formula, symmetry, system, functional, remark, ionization energy [eV]
Ra2SrPo3(10-10) slab, P-3m1, slab thickness = 13.1 Å, PBEsol, doubtful: the cell's symmetry or starting geometry may have kept it from a lower structure, 3.8
CsAuSe2S(001) slab, C2/c, slab thickness = 10.6 Å, r²SCAN, -, 5.2
Si2CSn, Fmm2, "(100) surface, 5.5 Å film", r²SCAN+SOC, -, 4.9
HfO2 (hafnium oxide), P42/nmc, "(101) face, slab thickness = 11.7 Å", HISS+SOC, -, 8.4
MgCdSSe(100) slab, Pmn21, slab thickness = 10.4 Å, BLYP, -, 5.8
LiFeAl2O6(010) slab, C2/m, slab thickness = 12.6 Å, r²SCAN, not the ground state, 6.5
MgCd3ZnTe5(11-20) slab, R3m, slab thickness = 4.5 Å, r²SCAN, -, 5.7
SnGe2Te3, P3m1, "sheet, 1 layer", TASK, doubtful, 3.3
GaBAs2(11-20) slab, P3m1, slab thickness = 3.7 Å, r²SCAN, -, 5.6
BaCaCdPAs(100) slab, Cmc21, slab thickness = 6.5 Å, r²SCAN, -, 3.7
Cs3IrF6(010) slab, C2/m, slab thickness = 12.8 Å, PBEsol, -, 3.5
As2Se3 (arsenic triselenide), C2/m, "two-dimensional structure, thickness 1 layer", PBEsol+D3, -, 5.1